Within r2SCAN+SOC, a substitutional Cd impurity at the Zn site (site 6 of 8) in ordered ZnS₀.₆₂₅Te₀.₃₇₅ [P3m1] (on 1 of 32 sublattice sites) is found to have a substitution energy of 0.18 eV. Within HSE06 hybrid DFT, a substitutional Ge impurity at the O site (site 3 of 4) in niobium vanadium oxide NbVO₅ [Pnma] (on 1 of 20 sublattice sites) is found to have a substitution energy of 4.74 eV. Within DFT (PBEsol), a (110) film of V4WRu (about 8 Å thick, with Rh for the outermost Ru) is found to have a density of states within about 0.2 eV of the Fermi level of 0.988 states/eV per atom, a spin polarisation near the Fermi level of -3.83 % and a largest spin moment on one atom of 0.255 μB. Within r2SCAN+D3(BJ)+SOC, a neutral Nb vacancy (site 1 of 3) in Nb7Ru [I4/mmm] (32-atom cell, Nb-rich) (remark: doubtful: it includes the strain energy of another functional's geometry) is found to have a formation energy of 2.73 eV. Cu₂Al₂Se₂TeS [P1] was studied in r2SCAN meta-GGA, where its formation energy equals -0.71 eV/atom. I substituting for Te (next to 4 Ge and 2 Sn) in Sn3Ge3Se4Te2 [Cm] (1 in 6) was studied in DFT (PBEsol) (remark: doubtful), where its substitution energy equals 0.25 eV. A (110) slab of ordered Sr₀.₈Ca₀.₂O [I4/m] (film 22.6 angstroms in thickness) was studied in r2SCAN meta-GGA (remark: doubtful: two programs disagree under PBEsol), where its electron affinity equals 0.80 eV. A (010) slab of Cd₄ZnSe₂Te₃ [Imm2] (film 6.6 angstroms in thickness) was studied in sX-LDA, where its electron affinity equals 4.08 eV. A substitutional Zn impurity at the Pt site in intermetallic RhPt₃Al₄ [R3] (on 1 of 12 sublattice sites) was studied in DFT (PBEsol), where its density of states within about 0.4 eV of the Fermi level equals 0.354 states/eV per atom. Within r2SCAN meta-GGA, a neutral Al vacancy in RuCuAl4 [I4/mmm] (24-atom cell) is found to have a mean outward shift of the defect site's first shell of neighbours of -0.054 Å and a largest shift of a host atom of 0.143 Å. Within HSE06 hybrid DFT, the copper selenide CuSe₂ [P6₃/mmc] (remark: doubtful: it includes the strain energy of another functional's geometry) is found to have a formation energy of -0.06 eV/atom. Experimentally, CuSe2 (phase not stated) has a formation enthalpy of -10.3 kcal/mol (298 K). Within HSE06 hybrid DFT, the yttrium iron telluride Y₅FeTe₄ [I4/m] is found to have a volume of 28.2 Å³/atom. Within PBEsol+SOC, the (0001) surface of Fe6Co [R-3m] (5.7 Å film) is found to have a density of states within about 0.2 eV of the Fermi level of 1.074 states/eV per atom, a largest spin moment on one atom of 2.849 μB and a largest orbital moment on one atom, in size of 0.077 μB. Within r2SCAN meta-GGA, Y3Si4 [Cmcm] is found to have a density of states within about 0.4 eV of the Fermi level of 0.336 states/eV per atom. A substitutional Ag impurity at the Rh site (site 2 of 3) in intermetallic W₄Rh₅Zn [P4/mmm] (x_Ag = 20%) was studied in SCAN, where its density of states within about 0.4 eV of the Fermi level equals 0.542 states/eV per atom. Within DFT (PBEsol), a (11-20) slab of intermetallic Co₅Pd₃ [R3m] (film 3.9 angstroms in thickness) is found to have a magnetic moment of 1.31 μB/atom. Within DFT (PBEsol), ScAlInGaO₆ [R3] is found to have a volume of 10.6 Å³/atom. A neutral Ag-on-Ir antisite (14-fold site) in Sc4Ir3Ag [R-3m] (32-atom cell) was studied in r2SCAN+SOC, where its density of states within about 0.4 eV of the Fermi level equals 0.455 states/eV per atom. Within mBEEF, the neodymium cobalt germanide NdCoGe₂ [Cmcm] is found to have a magnetic moment of 0.83 μB/atom. A (10-10) slab of titanium lead oxide Ti₆Pb₂O [P-3m1] (film 10.3 angstroms in thickness) was studied in HSE06 hybrid DFT (remark: doubtful: it includes the strain energy of another functional's geometry), where its surface energy equals 1.38 J/m2. A neutral Rh antisite on the Si site in iridium rhodium copper silicide IrRhCuSi [F-43m] (32 atoms per supercell, pure elements as reference) was studied in r2SCAN+SOC, where its formation energy equals 2.73 eV. Within PET-OMat-S (machine-learned potential), a neutral Ga antisite on the Ir site (8-fold site) in intermetallic La₃Ir₃Ga₂ [P2₁/m] (32 atoms per supercell, pure elements as reference) is found to have a formation energy of 0.54 eV. the niobium carbide Nb₂C [P-3m1] was studied in DFT (PBEsol), where its density of states within about 0.4 eV of the Fermi level equals 0.509 states/eV per atom. Within DFT (PBEsol), HfZr₃P₃O [Immm] is found to have a formation energy of -1.55 eV/atom.